Computed values

According to DFT (r2SCAN), AgCuIn2SeS3 (#1) has a V/N of 24 A^3/atom.

According to hybrid DFT (HSE06), YScO2 (#166) has a V/N of 17 A^3/atom.

According to GFN1-xTB (tight binding), SiGe (P-6m2) has a V/N of 23 A^3/atom.

At the PBE0 level, ordered ZnGe0.5Si0.5SbAs (#5) shows a V/N of 25 A^3/atom.

At the hybrid DFT (HSE06) level, TaAu5 (#123) shows a V/N of 17 A^3/atom.

According to PBEsol+D3(BJ), NaAuF2 (#194) has a V/N of 13 A^3/atom.

According to DFT (r2SCAN), MgPb2SnS4 (#10) has a V/N of 24 A^3/atom.

According to DFT (r2SCAN), Ti2ZnN (P63/mmc) (-1.2% uniaxial strain along [1-100]) has a V/N of 13 A^3/atom.